DFT results

Formula	Case	Theory	Remark	Result
Zn-site-doped ZnO (P63mc, [P]/([P]+[Zn]) = 2.78%, N_P = 1.2×10²¹ cm⁻³)	periodic array of neutral dopants, at the undoped r2SCAN lattice, site symmetry m, no spin-orbit coupling	HSE06 on r²SCAN geometries	this method missed its lab check; another form is close in energy, and other methods may prefer it	calculated Eg(charged) − Eg(neutral) for the undoped host with as many extra electrons in jellium -0.136 eV; blue shift of the absorption edge of the undoped host at the same electron concentration in jellium 1.223 eV; electron optical effective mass (undoped host, same electron concentration, jellium background) 0.437 m0; bare free-carrier plasmon energy of the impurity-free host with the same number of added electrons in jellium 1.93 eV
InAs (space group F-43m) doped with 2.8×10²⁰ cm⁻³ Hg occupying 1.56% of the In sublattice	periodic array of neutral dopants, at the undoped r2SCAN+rVV10 lattice, no spin-orbit coupling	TASK on r²SCAN geometries	the same calculation in HSE06 missed its lab check	calculated band gap change of the undoped host at the same hole concentration in a jellium background 0.006 eV; shift of the absorption edge to higher energy in the dopant-free host with the same number of holes in jellium 0.251 eV; optical effective mass of the undoped host with the same number of holes in a jellium background 0.452 m0; unscreened intraband plasma energy ħω_p of the undoped host cell charged with an equal number of holes in jellium 0.920 eV
InSb (F-43m) with Se on 6.25% of the Sb sites (9.0×10²⁰ cm⁻³)	periodic array of neutral dopants, at the undoped r2SCAN+rVV10 lattice, no spin-orbit coupling	HSE06 on r²SCAN geometries	this method missed its lab check	calculated Eg(charged) − Eg(neutral) for the undoped host with as many extra electrons in jellium -0.036 eV
AlAs (space group F-43m) doped with 3.4×10²⁰ cm⁻³ S occupying 1.56% of the As sublattice	periodic array of neutral dopants, at the undoped r2SCAN lattice, no spin-orbit coupling	HSE06 on r²SCAN geometries	this method missed its lab check	calculated Eg(charged) − Eg(neutral) for the undoped host with as many extra electrons in jellium -0.023 eV; electron optical effective mass (undoped host, same electron concentration, jellium background) 0.362 m0; bare free-carrier plasmon energy of the impurity-free host with the same number of added electrons in jellium 1.14 eV
c-BN:Se (F-43m) with Se_N on 1.56% of N sites, 1.3×10²¹ cm⁻³	periodic array of neutral dopants, at the undoped r2SCAN lattice, no spin-orbit coupling	TASK on r²SCAN geometries	the same calculation in HSE06 missed its lab check	calculated Eg(charged) − Eg(neutral) for the undoped host with as many extra electrons in jellium -0.031 eV; electron optical effective mass (undoped host, same electron concentration, jellium background) 0.396 m0; bare free-carrier plasmon energy of the impurity-free host with the same number of added electrons in jellium 2.15 eV
c-SrTiO3:F (Pm-3m) with F_O on 4.17% of O sites, 2.1×10²¹ cm⁻³	periodic array of neutral dopants, at the undoped r2SCAN lattice, no spin-orbit coupling	r²SCAN	the same calculation in HSE06 missed its lab check; forms that distort the whole host were lower	calculated Eg(charged) − Eg(neutral) for the undoped host with as many extra electrons in jellium 0.177 eV; electron optical effective mass (undoped host, same electron concentration, jellium background) 0.790 m0; bare free-carrier plasmon energy of the impurity-free host with the same number of added electrons in jellium 1.91 eV
AlSb (F-43m) with Si on 6.25% of the Sb sites (1.1×10²¹ cm⁻³)	periodic array of neutral dopants, at the undoped r2SCAN+rVV10 lattice, no spin-orbit coupling	TASK on r²SCAN geometries	the same calculation in HSE06 missed its lab check	calculated band gap change of the undoped host at the same hole concentration in a jellium background 0.039 eV; optical effective mass of the undoped host with the same number of holes in a jellium background 0.438 m0; unscreened intraband plasma energy ħω_p of the undoped host cell charged with an equal number of holes in jellium 1.84 eV
heavily Zr-doped GaN (P6₃mc) at a doping level of 6.1×10²⁰ cm⁻³ (1.39% of Ga replaced)	periodic array of neutral dopants, at the undoped r2SCAN lattice, no spin-orbit coupling	r²SCAN	the same calculation in HSE06 missed its lab check	calculated Eg(charged) − Eg(neutral) for the undoped host with as many extra electrons in jellium -0.012 eV; blue shift of the absorption edge of the undoped host at the same electron concentration in jellium 1.079 eV; electron optical effective mass (undoped host, same electron concentration, jellium background) 0.370 m0; bare free-carrier plasmon energy of the impurity-free host with the same number of added electrons in jellium 1.51 eV
heavily Cl-doped GaN (P6₃mc) at a doping level of 6.1×10²⁰ cm⁻³ (1.39% of N replaced)	periodic array of neutral dopants, at the undoped r2SCAN lattice, no spin-orbit coupling	LAK on r²SCAN geometries	the same calculation in HSE06 missed its lab check	calculated Eg(charged) − Eg(neutral) for the undoped host with as many extra electrons in jellium -0.021 eV; blue shift of the absorption edge of the undoped host at the same electron concentration in jellium 1.472 eV; electron optical effective mass (undoped host, same electron concentration, jellium background) 0.459 m0; bare free-carrier plasmon energy of the impurity-free host with the same number of added electrons in jellium 1.91 eV
InSb (space group F-43m) doped with 4.5×10²⁰ cm⁻³ Hg occupying 3.12% of the In sublattice	periodic array of neutral dopants, at the undoped r2SCAN+rVV10 lattice, no spin-orbit coupling	TASK on r²SCAN geometries	the same calculation in HSE06 missed its lab check	calculated band gap change of the undoped host at the same hole concentration in a jellium background 0.003 eV; shift of the absorption edge to higher energy in the dopant-free host with the same number of holes in jellium 0.410 eV; optical effective mass of the undoped host with the same number of holes in a jellium background 0.364 m0; unscreened intraband plasma energy ħω_p of the undoped host cell charged with an equal number of holes in jellium 1.31 eV
GaAs (space group F-43m) doped with 6.9×10²⁰ cm⁻³ Mn occupying 3.12% of the Ga sublattice	periodic array of neutral dopants, at the undoped r2SCAN lattice, site symmetry -43m, no spin-orbit coupling	LAK on r²SCAN geometries	the same calculation in HSE06 missed its lab check	calculated band gap change of the undoped host at the same hole concentration in a jellium background 0.000 eV; shift of the absorption edge to higher energy in the dopant-free host with the same number of holes in jellium 0.414 eV; optical effective mass of the undoped host with the same number of holes in a jellium background 0.427 m0; unscreened intraband plasma energy ħω_p of the undoped host cell charged with an equal number of holes in jellium 1.49 eV
BP (space group F-43m) doped with 6.7×10²⁰ cm⁻³ Si occupying 1.56% of the B sublattice	periodic array of neutral dopants, at the undoped r2SCAN lattice, no spin-orbit coupling	r²SCAN	the same calculation in HSE06 missed its lab check	calculated Eg(charged) − Eg(neutral) for the undoped host with as many extra electrons in jellium -0.005 eV; electron optical effective mass (undoped host, same electron concentration, jellium background) 0.376 m0; bare free-carrier plasmon energy of the impurity-free host with the same number of added electrons in jellium 1.57 eV
AlAs (F-43m) with C on 3.12% of the As sites (6.8×10²⁰ cm⁻³)	periodic array of neutral dopants, at the undoped r2SCAN lattice, no spin-orbit coupling	LAK on r²SCAN geometries	the same calculation in HSE06 missed its lab check	calculated band gap change of the undoped host at the same hole concentration in a jellium background 0.021 eV; optical effective mass of the undoped host with the same number of holes in a jellium background 0.571 m0; unscreened intraband plasma energy ħω_p of the undoped host cell charged with an equal number of holes in jellium 1.28 eV
GaP (space group F-43m) doped with 3.9×10²⁰ cm⁻³ Si occupying 1.56% of the Ga sublattice	periodic array of neutral dopants, at the undoped r2SCAN lattice, no spin-orbit coupling	r²SCAN	the same calculation in HSE06 missed its lab check	calculated Eg(charged) − Eg(neutral) for the undoped host with as many extra electrons in jellium -0.004 eV
heavily B-doped ZnO (P6₃mc) at a doping level of 5.9×10²⁰ cm⁻³ (1.39% of Zn replaced)	periodic array of neutral dopants, at the undoped r2SCAN lattice, no spin-orbit coupling	LAK on r²SCAN geometries	the same calculation in HSE06 missed its lab check	calculated Eg(charged) − Eg(neutral) for the undoped host with as many extra electrons in jellium -0.004 eV; blue shift of the absorption edge of the undoped host at the same electron concentration in jellium 0.920 eV; electron optical effective mass (undoped host, same electron concentration, jellium background) 0.398 m0; bare free-carrier plasmon energy of the impurity-free host with the same number of added electrons in jellium 1.43 eV
AlAs (space group F-43m) doped with 6.8×10²⁰ cm⁻³ Si occupying 3.12% of the As sublattice	periodic array of neutral dopants, at the undoped r2SCAN lattice, no spin-orbit coupling	LAK on r²SCAN geometries	the same calculation in HSE06 missed its lab check	calculated band gap change of the undoped host at the same hole concentration in a jellium background 0.021 eV; optical effective mass of the undoped host with the same number of holes in a jellium background 0.571 m0; unscreened intraband plasma energy ħω_p of the undoped host cell charged with an equal number of holes in jellium 1.28 eV